DFT results

ZnSiN2 in P3m1 / GGA-PBEsol / mean electron mass: 0.24 electron masses